Sn2CGe (P-4m2)
functional: SevenNet-l3i5 (machine-learned potential)
E_f: 0.6 eV per atom

KNbO3 (P4mm), -2.25% uniaxial strain along [110], other dimensions held
functional: r²SCAN+D3(BJ)-ATM
static ε_r: 475
expt.: unstrained KNbO3 (Amm2): static permittivity 700 (293 K, approximate value)

W3AlC2 (P63/mmc), +3.38% shear strain between [11-20] and [0001]
functional: DFT (LDA)
calculated bandgap energy: 0.0 eV

Sc3YGa2N6 (Cm)
functional: MACE-MPA-0 (machine-learned potential)
B_0: 112 GPa

Mn3FePt12 (P4/mmm)
functional: PET-OMat-S (machine-learned potential)
B_0: 192 GPa

WSi3C4 (P3m1), +1.5% biaxial strain in the (0001) plane
functional: DFT (r2SCAN)
unit-cell parameter a: 3.139 Å
lattice parameter c: 21.06 Å
calculated density: 5.845 g cm⁻³
average nearest-neighbor distance ⟨d_NN⟩: 1.923 Å
minimum first-shell coordination distance d_min of Si: 1.889 Å
distance from Si to its farthest first-shell neighbor: 1.913 Å

InGa2P3 (Imm2)
functional: GFN1-xTB (tight binding)
average volume per atom: 23 A^3/atom

Mo3Al8 (C2/m), -3% uniaxial strain along [010]
functional: DFT (r2SCAN)
distance from Mo to its farthest first-shell neighbor: 3.023 Å
strain averaged over the two transverse directions: 0.907 %

Pb2ZnS2Te (I4mm)
functional: DFT (PBE)
calculated bandgap energy: 0.0 eV

LaAu (Cmcm), +6.75% shear strain between [100] and [001]
functional: DFT (PBEsol)
DOS within ~0.2 eV of E_F: 0.734 states/eV per atom
Fermi velocity averaged over the Fermi surface: 4.374 10⁵ m/s
strain energy per atom: 11.21 meV/atom
shear stress: 2.076 GPa

CaTiB4C4 (P4/m), -1% biaxial strain in the (001) plane
functional: DFT (LDA)
DOS within ~0.2 eV of E_F: 0.135 states/eV per atom

Zn2HgS2Te (P3m1), on the lattice of Cd2HgS2Te
functional: DFT (PBEsol)
Voigt–Reuss–Hill shear modulus: 15.70 GPa
VRH Young's modulus: 39.41 GPa
c11: 41.46 GPa
c12: 18.44 GPa
c13: 13.03 GPa
c33: 73.81 GPa